Calculated properties

When the (110) surface of Ru2PtNiAl4 (space group P4mm) (4.3 Å film) is calculated with DFT (PBEsol), the work function is 4.9 eV.

We ran DFT-LDA on a (100) slab of Fe<sub>2</sub>NiGa (space group I4/mmm) (3.5 Å film) and found that its work function is 4.5 eV.

When a (110) surface slab of Mg<sub>4</sub>ZnGa (about 12 Å thick, with In for the outermost Ga) is calculated with DFT (PBEsol), the work function is 3.9 eV.

When the (100) surface of Ta5Au (space group Cmmm) (5.1 Å film) is calculated with DFT (r2SCAN), the work function is 4.0 eV.

When the (11-20) surface of Ti3Co2Cu (space group P-3m1) (8.4 Å film) is calculated with DFT (PBEsol), the work function is 4.0 eV.

When the (100) surface of Co2NiAl (space group I-4m2) (5.4 Å film) is calculated with DFT-LDA, the work function is 5.0 eV.

We ran DFT (PBEsol) on a (100) surface slab of Ta<sub>5</sub>Ga<sub>3</sub> (about 10 Å thick, with Ge for the outermost Ga) and found that its work function is 4.5 eV.

When the (010) surface of Ta3Nb2C5 (space group Immm) (8.9 Å film) is calculated with DFT (PBEsol), the work function is 3.6 eV.

We ran DFT (r2SCAN) on a (101) slab of Rh<sub>5</sub>Cu (space group P4/mmm) (10.4 Å film) and found that its work function is 4.7 eV.

We ran BLYP on the (11-20) surface of AuCu5Sn6 (space group P-31m) (7.2 Å film) and found that its work function is 3.8 eV.

When a (100) slab of LaIr<sub>2</sub>GeP (space group P4/nmm) (8.3 Å film) is calculated with HISS+SOC, the work function is 3.9 eV.

We ran hybrid DFT (HSE06) on a (110) surface slab of Y<sub>8</sub>RuCu<sub>2</sub> (about 10 Å thick (on the ordered crystal's own axes)) and found that its work function is 3.0 eV.

When the (001) surface of Ir2RhAl8 (space group Immm) (11.4 Å film) is calculated with DFT (PBEsol), the work function is 4.7 eV.

When a (110) slab of Mg<sub>5</sub>In<sub>4</sub>Al (space group P4/mmm) (4.5 Å film) is calculated with DFT (PBEsol), the work function is 3.8 eV.

When a (100) slab of ZrTiSi (space group P4/nmm) (5.6 Å film) is calculated with DFT (r2SCAN), the work function is 3.8 eV.

When a (11-20) slab of LaRhCuZn (space group R3m) (8.5 Å film) is calculated with r2SCAN+SOC, the work function is 3.5 eV.

We ran DFT (PBEsol) on a (110) slab of MgNiN (space group P4/mmm) (11.0 Å film) and found that its work function is 4.1 eV.

When a (001) slab of MgCu<sub>4</sub>P<sub>2</sub> (space group P4<sub>2</sub>/mnm) (9.3 Å film) is calculated with hybrid DFT (HSE06), the work function is 5.1 eV.

We ran r2SCAN+rVV10 on a sheet of NbWTe4 (space group Cm) (2 layers) and found that its work function is 5.2 eV.

When a (100) film of Ir2CoZn (about 9 Å thick, with Ni for the outermost Co) is calculated with DFT (r2SCAN) (remark: doubtful), the work function is 5.1 eV.

When a (100) slab of Pd<sub>2</sub>Au<sub>6</sub>Al (space group C2/m) (14.1 Å film) is calculated with vdW-DF3-opt2, the work function is 5.3 eV.

We ran DFT-LDA on the (100) surface of TlSe-type InGaSe2 (space group I4/mcm) (8.1 Å film) and found that its work function is 5.1 eV.

We ran hybrid DFT (HSE06) on the (001) surface of Sr2Ag (space group C2/m) (7.5 Å film) and found that its work function is 2.6 eV.

When a (11-20) slab of YCu<sub>3</sub>P<sub>2</sub> (space group P-3m1) (7.9 Å film) is calculated with optPBE-vdW (remark: doubtful), the work function is 3.9 eV.

When a (10-11) slab of HfFe<sub>6</sub>Sn<sub>6</sub> (space group P6/mmm) (4.1 Å film) is calculated with DFT (PBEsol) (remark: not the ground state), the work function is 4.5 eV.

When a (10-10) slab of Cu<sub>2</sub>Al (space group P-3m1) (7.1 Å film) is calculated with DFT-LDA (remark: doubtful: the cells may differ in a second way, such as a distortion that only some of them made, so their differences needn't come from the stated change), the work function is 4.6 eV.

We ran DFT (PBEsol) on the (101) surface of CaNi4Si2 (space group I4/mcm) (5.1 Å film) (remark: doubtful: the cells may differ in a second way, such as a distortion that only some of them made, so their differences needn't come from the stated change) and found that its work function is 3.7 eV.

When a (100) surface slab of MgSnP (about 9 Å thick (on the ordered crystal's own axes), with In for the outermost Mg) is calculated with rVV10, the work function is 4.5 eV.

When a (110) slab of rock salt InAs (8.0 Å film) is calculated with vdW-DF-cx, the work function is 4.8 eV. In the lab, InAs (F-43m) shows a work function of 4.9 eV (single crystal, (110) face, cleaved facet).

We ran DFT (PBEsol) on a (001) slab of Hf<sub>2</sub>NiC (space group Cmcm) (5.1 Å film) and found that its work function is 3.9 eV.

When a (001) slab of Ti<sub>2</sub>Rh<sub>3</sub> (space group I4/mmm) (22.4 Å film) is calculated with rev-vdW-DF2, the work function is 4.6 eV.

When a (11-20) slab of Zr<sub>2</sub>SbP (space group P6<sub>3</sub>/mmc) (5.7 Å film) is calculated with DFT (PBEsol), the work function is 4.1 eV.